Relaxed structures from a DFT study of a neutral In atom on Al's site in clean AlAs(110)

They can include metastable forms and reference structures, such as a clean host or a free molecule. Learned potentials proposed many of the starting structures, and made any amorphous part.

A slab (Al53As54H12In), relaxed in r2SCAN+rVV10 with the first 24 atoms held:
120
Lattice="12.0183 0 0 0 11.331 0 0 0 30" pbc="T T F"
H 0 0.912 6
H 4.006 0.912 6
H 8.012 0.912 6
H 2.003 3.366 6.041
H 6.009 3.366 6.041
H 10.015 3.366 6.041
H 0 6.578 6
H 4.006 6.578 6
H 8.012 6.578 6
H 2.003 9.031 6.041
H 6.009 9.031 6.041
H 10.015 9.031 6.041
Al 0 0 7.29
Al 4.006 0 7.29
Al 8.012 0 7.29
As 2.003 4.249 7.29
As 6.009 4.249 7.29
As 10.015 4.249 7.29
Al 0 5.665 7.29
Al 4.006 5.665 7.29
Al 8.012 5.665 7.29
As 2.003 9.915 7.29
As 6.009 9.915 7.29
As 10.015 9.915 7.29
As 0 1.341 9.324
As 4.006 1.341 9.325
As 8.012 1.341 9.324
Al 2.003 2.754 9.258
Al 6.009 2.754 9.258
Al 10.015 2.754 9.257
As 0 7.006 9.325
As 4.006 7.006 9.323
As 8.012 7.006 9.325
Al 2.003 8.419 9.257
Al 6.009 8.419 9.257
Al 10.015 8.419 9.257
As 2.003 4.168 11.276
As 6.009 4.168 11.276
As 10.015 4.169 11.273
Al 0 5.584 11.31
Al 4.006 5.583 11.307
Al 8.012 5.584 11.31
As 2.003 9.834 11.273
As 6.009 9.834 11.273
As 10.015 9.833 11.273
Al 0 11.249 11.308
Al 4.006 11.25 11.309
Al 8.012 11.249 11.308
As -0.001 1.339 13.3
As 4.006 1.338 13.304
As 8.013 1.339 13.3
Al 2.003 2.754 13.29
Al 6.009 2.754 13.29
Al 10.015 2.755 13.285
As 0.001 7.005 13.303
As 4.006 7.005 13.298
As 8.011 7.005 13.303
Al 2.004 8.421 13.285
Al 6.009 8.421 13.285
Al 10.015 8.42 13.287
As 2.003 4.166 15.302
As 6.009 4.166 15.302
As 10.015 4.172 15.293
Al 0.002 5.584 15.298
Al 4.006 5.583 15.291
Al 8.01 5.584 15.298
As 2.003 9.835 15.296
As 6.009 9.835 15.296
As 10.015 9.833 15.298
Al 0 11.251 15.296
Al 4.006 11.252 15.301
Al 8.013 11.251 15.296
As 4.006 1.346 17.297
As 8.015 1.347 17.287
As 12.016 1.347 17.287
Al 2.003 2.762 17.324
Al 6.009 2.762 17.324
Al 10.015 2.765 17.307
As 0.003 7.004 17.294
As 4.006 7.005 17.282
As 8.009 7.004 17.294
Al 2.004 8.424 17.309
Al 6.008 8.424 17.309
Al 10.015 8.415 17.308
As 10.015 4.157 19.331
Al 0.001 5.587 19.288
Al 4.006 5.591 19.275
Al 8.011 5.587 19.288
As 1.998 9.833 19.32
As 6.014 9.833 19.32
As 10.015 9.802 19.329
Al 8.024 11.245 19.266
Al 12.007 11.245 19.266
Al 4.006 11.262 19.29
As 2.004 4.156 19.351
As 6.008 4.156 19.351
As 4.006 7.091 21.225
As 8.026 1.337 21.277
As 12.005 1.337 21.277
As 4.006 1.37 21.304
As 0.007 7.016 21.305
As 8.005 7.016 21.304
Al 1.976 2.764 21.418
Al 6.036 2.764 21.418
Al 10.015 2.775 21.398
Al 10.015 8.435 21.41
Al 1.993 8.471 21.395
Al 6.019 8.471 21.395
Al 8.037 5.158 22.858
Al 11.994 5.158 22.858
Al 4.006 10.845 22.853
Al 8.018 10.837 22.854
Al 12.013 10.837 22.854
In 4.006 5.183 22.973
As 10.015 3.989 23.535
As 2.002 9.683 23.536
As 6.011 9.683 23.536
As 10.015 9.668 23.54
As 1.867 3.89 23.608
As 6.145 3.89 23.608

A slab (Al53As54H12In), relaxed in r2SCAN+rVV10 with the first 24 atoms held:
120
Lattice="12.0183 0 0 0 11.331 0 0 0 30" pbc="T T F"
H 0 0.912 6
H 4.006 0.912 6
H 8.012 0.912 6
H 2.003 3.366 6.041
H 6.009 3.366 6.041
H 10.015 3.366 6.041
H 0 6.578 6
H 4.006 6.578 6
H 8.012 6.578 6
H 2.003 9.031 6.041
H 6.009 9.031 6.041
H 10.015 9.031 6.041
Al 0 0 7.29
Al 4.006 0 7.29
Al 8.012 0 7.29
As 2.003 4.249 7.29
As 6.009 4.249 7.29
As 10.015 4.249 7.29
Al 0 5.665 7.29
Al 4.006 5.665 7.29
Al 8.012 5.665 7.29
As 2.003 9.915 7.29
As 6.009 9.915 7.29
As 10.015 9.915 7.29
As 0 1.34 9.325
As 4.006 1.34 9.325
As 8.012 1.341 9.324
Al 2.003 2.753 9.256
Al 6.009 2.754 9.257
Al 10.015 2.754 9.257
As 0 7.007 9.324
As 4.006 7.007 9.324
As 8.012 7.006 9.324
Al 2.003 8.419 9.257
Al 6.009 8.419 9.257
Al 10.015 8.419 9.257
As 2.003 4.169 11.27
As 6.009 4.168 11.274
As 10.016 4.168 11.274
Al 0 5.584 11.308
Al 4.006 5.584 11.308
Al 8.012 5.583 11.309
As 2.003 9.833 11.275
As 6.01 9.834 11.273
As 10.015 9.834 11.273
Al 0 11.248 11.31
Al 4.006 11.248 11.31
Al 8.012 11.25 11.31
As 0 1.338 13.304
As 4.006 1.338 13.304
As 8.012 1.343 13.302
Al 2.003 2.755 13.28
Al 6.007 2.755 13.287
Al 10.017 2.755 13.287
As -0.001 7.005 13.301
As 4.007 7.005 13.301
As 8.012 7.003 13.303
Al 2.003 8.42 13.288
Al 6.01 8.421 13.286
Al 10.014 8.421 13.286
As 2.003 4.168 15.288
As 6.007 4.164 15.3
As 10.017 4.164 15.3
Al -0.001 5.585 15.296
Al 4.007 5.585 15.296
Al 8.012 5.578 15.295
As 2.003 9.835 15.298
As 6.013 9.838 15.294
As 10.012 9.838 15.294
Al 0 11.251 15.303
Al 4.006 11.251 15.303
Al 8.012 11.256 15.298
As 0.001 1.339 17.303
As 4.005 1.339 17.303
As 8.012 1.34 17.3
Al 2.003 2.758 17.301
Al 6.008 2.755 17.317
Al 10.016 2.755 17.317
As 4.015 7.02 17.282
As 8.012 6.996 17.29
As 12.01 7.02 17.282
Al 2.003 8.427 17.314
Al 6.02 8.425 17.303
Al 10.005 8.425 17.303
As 6.006 4.145 19.341
As 10.018 4.145 19.341
As 2.003 4.223 19.261
Al 4.022 5.603 19.27
Al 8.012 5.572 19.28
Al 12.002 5.603 19.27
As 2.003 9.822 19.339
As 6.018 9.81 19.33
As 10.007 9.81 19.33
Al 4.015 11.238 19.287
Al 12.009 11.238 19.287
Al 8.012 11.252 19.294
As 4.105 1.281 21.329
As 8.012 1.343 21.319
As 11.919 1.281 21.329
As 0 7.019 21.289
As 4.006 7.019 21.289
As 8.012 7.007 21.286
Al 6.03 2.783 21.425
Al 9.994 2.784 21.425
Al 2.003 8.442 21.405
Al 6.014 8.432 21.401
Al 10.01 8.432 21.401
In 2.003 2.813 21.501
Al 0.001 5.237 22.927
Al 4.005 5.237 22.927
Al 8.012 5.177 22.865
Al 4.032 10.781 22.892
Al 8.012 10.813 22.872
Al 11.992 10.781 22.892
As 6.005 4.023 23.55
As 10.019 4.023 23.55
As 2.003 9.649 23.552
As 6.031 9.615 23.56
As 9.993 9.615 23.56
As 2.003 4.182 23.773

A slab (Al53As54H12In), relaxed in r2SCAN+rVV10 with the first 24 atoms held:
120
Lattice="12.0183 0 0 0 11.331 0 0 0 30" pbc="T T F"
H 0 0.912 6
H 4.006 0.912 6
H 8.012 0.912 6
H 2.003 3.366 6.041
H 6.009 3.366 6.041
H 10.015 3.366 6.041
H 0 6.578 6
H 4.006 6.578 6
H 8.012 6.578 6
H 2.003 9.031 6.041
H 6.009 9.031 6.041
H 10.015 9.031 6.041
Al 0 0 7.29
Al 4.006 0 7.29
Al 8.012 0 7.29
As 2.003 4.249 7.29
As 6.009 4.249 7.29
As 10.015 4.249 7.29
Al 0 5.665 7.29
Al 4.006 5.665 7.29
Al 8.012 5.665 7.29
As 2.003 9.915 7.29
As 6.009 9.915 7.29
As 10.015 9.915 7.29
As -0.001 1.34 9.324
As 4.006 1.339 9.325
As 8.013 1.34 9.324
Al 2.003 2.753 9.257
Al 6.009 2.753 9.257
Al 10.015 2.754 9.257
As 0 7.006 9.325
As 4.006 7.008 9.32
As 8.012 7.006 9.325
Al 2.003 8.42 9.257
Al 6.01 8.42 9.257
Al 10.015 8.419 9.257
As 2.004 4.167 11.274
As 6.009 4.167 11.274
As 10.015 4.172 11.272
Al 0.002 5.583 11.309
Al 4.006 5.583 11.3
Al 8.01 5.583 11.309
As 2.002 9.834 11.275
As 6.01 9.834 11.275
As 10.015 9.832 11.276
Al -0.001 11.25 11.31
Al 4.006 11.249 11.311
Al 8.013 11.25 11.31
As 4.006 1.341 13.305
As 8.016 1.344 13.3
As 12.015 1.344 13.3
Al 2.003 2.756 13.29
Al 6.009 2.756 13.29
Al 10.015 2.762 13.285
As 0.002 6.999 13.306
As 4.006 7.003 13.289
As 8.01 6.999 13.306
Al 2.002 8.42 13.288
Al 6.01 8.42 13.288
Al 10.015 8.41 13.284
As 2.004 4.164 15.307
As 6.009 4.164 15.307
As 10.015 4.166 15.304
Al 0.001 5.583 15.305
Al 4.006 5.584 15.281
Al 8.011 5.583 15.305
As 1.995 9.848 15.289
As 6.018 9.848 15.289
As 10.015 9.818 15.295
Al 8.026 11.248 15.288
Al 12.005 11.248 15.288
Al 4.006 11.253 15.302
As 4.006 7.087 17.204
As 4.006 1.337 17.304
As 8.026 1.318 17.292
As 12.005 1.319 17.293
Al 1.986 2.732 17.308
Al 6.026 2.732 17.307
Al 10.015 2.754 17.318
As 0.004 7.005 17.302
As 8.009 7.005 17.302
Al 10.015 8.418 17.319
Al 1.986 8.451 17.308
Al 6.026 8.451 17.308
As 10.015 4.152 19.339
In 4.006 5.593 19.324
Al 8.03 5.587 19.296
Al 12.001 5.587 19.296
As 10.015 9.808 19.344
Al 4.006 11.249 19.298
Al 8.016 11.242 19.296
Al 12.015 11.242 19.296
As 1.894 4.067 19.352
As 6.118 4.067 19.352
As 2.004 9.816 19.353
As 6.008 9.816 19.353
As 8.03 1.333 21.315
As 12 1.333 21.315
As 4.006 1.355 21.307
As 0.006 7.023 21.311
As 8.007 7.023 21.311
Al 1.983 2.747 21.437
Al 6.029 2.748 21.437
Al 10.015 2.778 21.41
Al 10.015 8.44 21.421
As 4.006 7.104 21.479
Al 1.984 8.48 21.455
Al 6.028 8.48 21.455
Al 0.001 5.17 22.866
Al 4.006 5.167 22.907
Al 8.012 5.17 22.866
Al 8.033 10.84 22.895
Al 11.998 10.84 22.896
Al 4.006 10.855 22.887
As 10.015 4.007 23.542
As 1.996 3.999 23.552
As 6.017 3.999 23.552
As 10.015 9.644 23.569
As 1.993 9.712 23.585
As 6.02 9.712 23.585

A slab (Al53As54H12In), relaxed in r2SCAN+rVV10 with the first 24 atoms held:
120
Lattice="12.0183 0 0 0 11.331 0 0 0 30" pbc="T T F"
H 0 0.912 6
H 4.006 0.912 6
H 8.012 0.912 6
H 2.003 3.366 6.041
H 6.009 3.366 6.041
H 10.015 3.366 6.041
H 0 6.578 6
H 4.006 6.578 6
H 8.012 6.578 6
H 2.003 9.031 6.041
H 6.009 9.031 6.041
H 10.015 9.031 6.041
Al 0 0 7.29
Al 4.006 0 7.29
Al 8.012 0 7.29
As 2.003 4.249 7.29
As 6.009 4.249 7.29
As 10.015 4.249 7.29
Al 0 5.665 7.29
Al 4.006 5.665 7.29
Al 8.012 5.665 7.29
As 2.003 9.915 7.29
As 6.009 9.915 7.29
As 10.015 9.915 7.29
Al 2.003 2.751 9.249
As 0 1.338 9.325
As 4.006 1.338 9.325
As 8.012 1.344 9.323
Al 6.007 2.753 9.257
Al 10.017 2.753 9.257
As -0.001 7.007 9.325
As 4.007 7.007 9.325
As 8.012 7.003 9.327
Al 2.003 8.42 9.259
Al 6.011 8.42 9.258
Al 10.014 8.42 9.258
As 2.003 4.169 11.255
As 6.007 4.163 11.278
As 10.018 4.163 11.278
Al -0.001 5.584 11.309
Al 4.007 5.584 11.309
Al 8.012 5.574 11.308
As 2.003 9.835 11.276
As 6.014 9.838 11.272
As 10.011 9.838 11.272
Al -0.001 11.249 11.313
Al 4.007 11.249 11.313
Al 8.012 11.257 11.309
As 0 1.335 13.311
As 4.006 1.335 13.311
As 8.012 1.337 13.312
Al 2.003 2.753 13.261
Al 6.009 2.753 13.295
Al 10.016 2.753 13.295
As 4.016 7.019 13.294
As 8.012 6.987 13.303
As 12.009 7.019 13.294
Al 2.003 8.422 13.29
Al 6.024 8.417 13.278
Al 10.001 8.417 13.278
As 2.003 4.247 15.195
As 6.006 4.165 15.309
As 10.018 4.165 15.309
Al 4.023 5.61 15.292
Al 8.012 5.579 15.31
Al 12.002 5.61 15.293
As 2.003 9.827 15.308
As 6.023 9.809 15.299
As 10.001 9.809 15.299
Al 4.023 11.221 15.291
Al 8.012 11.245 15.308
Al 12.002 11.221 15.292
As 4.115 1.252 17.309
As 8.012 1.332 17.308
As 11.909 1.253 17.309
In 2.003 2.762 17.336
Al 6.029 2.758 17.328
Al 9.996 2.758 17.328
As 0.001 7.003 17.312
As 4.005 7.003 17.312
As 8.012 6.998 17.311
Al 2.003 8.422 17.328
Al 6.011 8.418 17.331
Al 10.013 8.418 17.33
As 6.006 4.157 19.35
As 10.019 4.157 19.35
Al 4.022 5.616 19.33
Al 8.012 5.585 19.309
Al 12.002 5.616 19.33
Al 4.022 11.223 19.322
Al 8.012 11.245 19.304
Al 12.003 11.223 19.322
As 2.003 9.813 19.354
As 6.023 9.796 19.368
As 10.002 9.796 19.368
As 2.003 4.238 19.478
As 0.003 1.359 21.313
As 4.003 1.359 21.314
As 8.012 1.361 21.306
As 4.016 7.037 21.347
As 8.012 7.007 21.334
As 12.008 7.037 21.347
Al 6.007 2.781 21.42
Al 10.017 2.781 21.42
Al 2.003 8.451 21.436
Al 2.003 2.785 21.479
Al 6.024 8.446 21.452
Al 10.001 8.446 21.452
Al 0.004 5.173 22.893
Al 4.003 5.173 22.893
Al 8.013 5.156 22.887
Al 4.009 10.847 22.881
Al 12.016 10.847 22.881
Al 8.013 10.86 22.883
As 2.003 4.018 23.61
As 6.005 3.997 23.559
As 10.02 3.997 23.56
As 2.003 9.689 23.563
As 6.016 9.695 23.572
As 10.009 9.695 23.572

A slab (Al53As54H12In), relaxed in r2SCAN+rVV10 with the first 24 atoms held:
120
Lattice="12.0183 0 0 0 11.331 0 0 0 30" pbc="T T F"
H 0 0.912 6
H 4.006 0.912 6
H 8.012 0.912 6
H 2.003 3.366 6.041
H 6.009 3.366 6.041
H 10.015 3.366 6.041
H 0 6.578 6
H 4.006 6.578 6
H 8.012 6.578 6
H 2.003 9.031 6.041
H 6.009 9.031 6.041
H 10.015 9.031 6.041
Al 0 0 7.29
Al 4.006 0 7.29
Al 8.012 0 7.29
As 2.003 4.249 7.29
As 6.009 4.249 7.29
As 10.015 4.249 7.29
Al 0 5.665 7.29
Al 4.006 5.665 7.29
Al 8.012 5.665 7.29
As 2.003 9.915 7.29
As 6.009 9.915 7.29
As 10.015 9.915 7.29
Al 2.003 2.748 9.241
As -0.001 1.335 9.332
As 4.007 1.335 9.332
As 8.012 1.337 9.33
Al 6.009 2.753 9.261
Al 10.015 2.753 9.261
As 4.016 7.02 9.316
As 8.012 6.991 9.328
As 12.008 7.021 9.316
Al 2.003 8.421 9.26
Al 6.022 8.416 9.252
Al 10.002 8.416 9.252
As 2.003 4.249 11.174
As 6.006 4.163 11.285
As 10.018 4.163 11.285
Al 4.023 5.608 11.303
Al 8.012 5.576 11.321
Al 12.001 5.608 11.303
As 2.003 9.828 11.285
As 6.024 9.811 11.277
As 10.001 9.811 11.276
Al 4.024 11.22 11.303
Al 8.012 11.247 11.319
Al 12.001 11.22 11.303
As 4.115 1.249 13.321
As 11.909 1.249 13.321
As 8.012 1.33 13.32
In 2.003 2.756 13.307
Al 6.028 2.753 13.303
Al 9.996 2.753 13.303
As 0 7 13.32
As 4.006 7 13.32
As 8.012 6.992 13.32
Al 2.003 8.418 13.303
Al 6.013 8.413 13.305
Al 10.012 8.413 13.304
As 6.006 4.165 15.318
As 10.019 4.165 15.318
Al 4.023 5.611 15.341
Al 8.012 5.579 15.322
Al 12.001 5.611 15.341
As 2.003 9.827 15.319
As 6.024 9.809 15.331
As 10.001 9.809 15.331
Al 4.023 11.22 15.339
Al 8.012 11.245 15.322
Al 12.001 11.22 15.34
As 2.003 4.248 15.44
As 0 1.339 17.319
As 4.006 1.338 17.319
As 8.012 1.341 17.317
Al 6.008 2.758 17.336
Al 10.016 2.757 17.336
As 4.016 7.023 17.338
As 8.012 6.991 17.328
As 12.009 7.023 17.338
Al 2.003 8.427 17.342
Al 2.003 2.758 17.377
Al 6.023 8.422 17.357
Al 10.001 8.422 17.356
Al -0.001 5.587 19.32
Al 4.007 5.587 19.32
Al 8.012 5.577 19.318
Al 0 11.255 19.316
Al 4.007 11.255 19.316
Al 8.012 11.262 19.317
As 2.003 4.155 19.392
As 6.007 4.15 19.361
As 10.018 4.15 19.361
As 2.003 9.825 19.362
As 6.014 9.828 19.368
As 10.011 9.828 19.368
As 0.001 1.358 21.33
As 4.005 1.358 21.33
As 8.012 1.363 21.329
As -0.001 7.025 21.329
As 4.007 7.026 21.329
As 8.012 7.023 21.324
Al 6.007 2.783 21.436
Al 10.018 2.783 21.436
Al 2.003 8.449 21.433
Al 6.011 8.449 21.436
Al 10.014 8.449 21.436
Al 2.003 2.783 21.459
Al 0.002 5.179 22.891
Al 4.005 5.179 22.891
Al 8.013 5.177 22.885
Al -0.001 10.838 22.887
Al 4.007 10.838 22.887
Al 8.013 10.843 22.885
As 2.003 4.019 23.587
As 6.009 4.015 23.567
As 10.016 4.015 23.567
As 2.003 9.676 23.567
As 6.011 9.677 23.569
As 10.013 9.677 23.569
